{"formula": "transition state 2 of the aqueous-phase WO2(OH)-OWO2OH + H3PO4 reaction (W–O scission, cluster model of WO3)", "case": "no further explicit waters, etchant at 1 mol/L, a path on which the metal first binds the new group; at this point: W-O forms", "xc": "B3LYP-D4/C-PCM", "W-O distance (bond to the leaving group) [Å]": 1.920, "magnitude of the imaginary frequency [cm-1]": 74, "W-O distance (forming bond) [Å]": 2.785, "angle between the forming bond and the bond to the leaving group [degrees]": 84}
{"formula": "fourth intermediate in the aqueous cleavage of the W-O bond of WO2(OH)-OWO2OH (a cluster model of WO3) by H2O2 (keeping its O-O bond)", "case": "3 further explicit waters, etchant at 1 mol/L, a path on which the metal first binds the new group; at this point: with the bond whole and a new group other than water on the metal", "xc": "B3LYP-D4/C-PCM", "W-O distance (bond to the leaving group) [Å]": 2.353}